Q: What does DD-PBE0 on HSE06 geometries give for Mg on Si's site next to O on C's site in 4H-SiC (P63mc) (4H polytype, charge -1, spin 1/2, on the hexagonal site of C and the quasi-cubic site of Si, about Cs symmetry, nucleus: Mg with 1 O at 2.05 Å and 3 C at 2.07 to 2.10 Å, part of the defect, 3.42 Å from the atom with the most spin) (remark: the isotropic part lacks core polarization)?
A: The isotropic ²⁵Mg hyperfine coupling a is -0.84 MHz and the axial ²⁵Mg hyperfine coupling b (A∥ = a + 2b) is -0.09 MHz.

Q: What does HSE give for a Mg–C defect pair (Mg_Hf–C_O) in m-hafnium oxide (charge -1, spin 1/2, on the O site with 3 Hf at a mean 2.08 Å, about C1 symmetry, nucleus: Mg with 6 O at 2.10 to 2.30 Å and 1 C at 2.34 Å, part of the defect, 2.34 Å from the atom with the most spin) (remark: this charge is never the stable one; the isotropic part lacks core polarization)?
A: The isotropic ²⁵Mg hyperfine coupling a is -0.70 MHz and the axial ²⁵Mg hyperfine coupling b (A∥ = a + 2b) is -0.39 MHz.

Q: What does DD-PBE0 on HSE06 geometries give for Ga on Al's site next to Mg on Al's site in alpha-Al2O3 (R-3c) (charge +2, spin 3/2, about C1 symmetry, nucleus: Mg with 6 O at 1.89 to 2.22 Å, part of the defect, 3.25 Å from the atom with the most spin) (remark: the isotropic part lacks core polarization)?
A: The isotropic ²⁵Mg hyperfine coupling a is 0.09 MHz and the axial ²⁵Mg hyperfine coupling b (A∥ = a + 2b) is -0.08 MHz.

Task: estimate the HSE result for a Zr–Mg defect pair (Zr_Al–Mg_Al) in aluminum nitride (AlN) (charge -1, spin 1/2, about Cs symmetry, nucleus: Mg with 4 N at 2.00 to 2.07 Å, part of the defect, 2.94 Å from the atom with the most spin) (remark: the isotropic part lacks core polarization).
Answer: isotropic ²⁵Mg hyperfine coupling a 0.10 MHz and axial ²⁵Mg hyperfine coupling b (A∥ = a + 2b) 0.18 MHz

Q: What does r²SCAN on HSE06 geometries give for Li on Mg's site next to N on O's site in MgO (Fm-3m) (charge +3, spin 1/2, about Cs symmetry, nucleus: Mg with 6 O at 2.03 to 2.42 Å, 3.23 Å from the atom with the most spin, mean of 2 alike) (remark: the isotropic part lacks core polarization)?
A: The isotropic ²⁵Mg hyperfine coupling a is -0.28 MHz and the axial ²⁵Mg hyperfine coupling b (A∥ = a + 2b) is -0.17 MHz.

Q: What does HSE give for Ca on Ga's site next to Mg on Ga's site in wurtzite GaN (P63mc) (charge -1, spin 1/2, about Cs symmetry, nucleus: Mg with 4 N at 2.01 to 2.09 Å, part of the defect, 2.09 Å from the atom with the most spin) (remark: the isotropic part lacks core polarization)?
A: The isotropic ²⁵Mg hyperfine coupling a is 3.50 MHz and the axial ²⁵Mg hyperfine coupling b (A∥ = a + 2b) is -0.37 MHz.

Q: What does HSE give for a Mg-vacancy complex (V_C–Mg_C) in diamond (carbon) (charge -2, spin 1, about D3d symmetry, nucleus: Mg with 6 C at 2.06 to 2.07 Å, part of the defect, 2.06 Å from the atom with the most spin) (remark: the isotropic part lacks core polarization)?
A: The isotropic ²⁵Mg hyperfine coupling a is 10.9 MHz and the axial ²⁵Mg hyperfine coupling b (A∥ = a + 2b) is -0.25 MHz.

Q: What does r²SCAN on HSE06 geometries give for a Mg-for-B substitution in h-boron nitride (No. 194) (at the measured lattice, charge 0, spin 1/2, about C1 symmetry, nucleus: Mg with 4 N at 1.90 to 2.17 Å, part of the defect, 1.99 Å from the atom with the most spin) (remark: the isotropic part lacks core polarization)?
A: The isotropic ²⁵Mg hyperfine coupling a is 7.02 MHz and the axial ²⁵Mg hyperfine coupling b (A∥ = a + 2b) is -0.80 MHz.